First-principles data

alpha-Al2O3 (space group No. 167), pressurized to 3 GPa by DFT-PBEsol → volume change -1.193 %
Rb2Mn2Ge2O7 (space group No. 162) by PBE+U → formation energy -2.07 eV atom⁻¹